| formula | system | functional | result |
|---|---|---|---|
| the gas-phase ligand exchange RhF6 + AlCl3 → RhClF5 + AlCl2F | - | ωB97M-V//ωB97X-D3(BJ) | Eckart tunnelling factor κ at 100 °C for the highest TS 1; Eckart tunnelling factor κ at 200 °C for the highest TS 1; Eckart tunnelling factor κ at 300 °C for the highest TS 1; Eckart tunnelling factor κ at 400 °C for the highest TS 1 |
| homogeneous gas reaction in which CuI oxidatively adds HCl to afford CuHClI | - | ωB97M-V//ωB97X-D3(BJ) | Eckart tunneling enhancement factor at 100 °C for the highest TS of the reaction on the triplet surface 1; Eckart tunneling enhancement factor at 200 °C for the highest TS of the reaction on the triplet surface 1; Eckart tunneling enhancement factor at 300 °C for the highest TS of the reaction on the triplet surface 1; Eckart tunneling enhancement factor at 400 °C for the highest TS of the reaction on the triplet surface 1 |
| gas-phase abstraction Ni(tmeda)Cl2 + H → Ni(tmeda)Cl + HCl | tmeda: tetramethylethylenediamine | ωB97M-V//ωB97X-D3(BJ) | Eckart tunnelling factor κ at 100 °C for the highest TS 1; Eckart tunnelling factor κ at 200 °C for the highest TS 1; Eckart tunnelling factor κ at 300 °C for the highest TS 1; Eckart tunnelling factor κ at 400 °C for the highest TS 1 |
| gas-phase ligand exchange MoH2Cp2 + AlI3 → MoHCp2I + AlHI2 | - | ωB97M-V//ωB97X-D3(BJ) | Eckart tunnelling factor κ at 100 °C for the highest TS 1; Eckart tunnelling factor κ at 200 °C for the highest TS 1; Eckart tunnelling factor κ at 300 °C for the highest TS 1; Eckart tunnelling factor κ at 400 °C for the highest TS 1 |
| gas-phase reaction TaF$_5$ + N$_2$H$_4$ → Ta(NH$_2$NH)F$_4$ + HF | - | ωB97M-V//ωB97X-D3(BJ) | Eckart tunnelling factor κ at 100 °C for the highest TS 1; Eckart tunnelling factor κ at 200 °C for the highest TS 1; Eckart tunnelling factor κ at 300 °C for the highest TS 1; Eckart tunnelling factor κ at 400 °C for the highest TS 1 |
| gas-phase ligand-exchange reaction SiH$_2$Cl$_2$ + BH$_3$ → SiH$_3$Cl + BH$_2$Cl | - | ωB97M-V//ωB97X-D3(BJ) | Eckart tunnelling factor κ at 100 °C for the highest TS 1; Eckart tunnelling factor κ at 200 °C for the highest TS 1; Eckart tunnelling factor κ at 300 °C for the highest TS 1; Eckart tunnelling factor κ at 400 °C for the highest TS 1 |
| the gas-phase silylation Mo(CH2CHCH2)Cp(CO)2 + Si2H6 → Mo(SiH3)Cp(CO)2 + SiH3CH2CHCH2 | - | ωB97M-V//ωB97X-D3(BJ) | Eckart tunnelling factor κ at 100 °C for the highest TS 1.1; Eckart tunnelling factor κ at 200 °C for the highest TS 1.1; Eckart tunnelling factor κ at 300 °C for the highest TS 1; Eckart tunnelling factor κ at 400 °C for the highest TS 1 |
| insertion reaction Al(CH$_3$)$_2$Cl + SiH$_2$ → Al(SiH$_2$Cl)(CH$_3$)$_2$ in the gas phase | - | ωB97M-V//ωB97X-D3(BJ) | Eckart tunnelling factor κ at 100 °C for the highest TS 1; Eckart tunnelling factor κ at 200 °C for the highest TS 1; Eckart tunnelling factor κ at 300 °C for the highest TS 1; Eckart tunnelling factor κ at 400 °C for the highest TS 1 |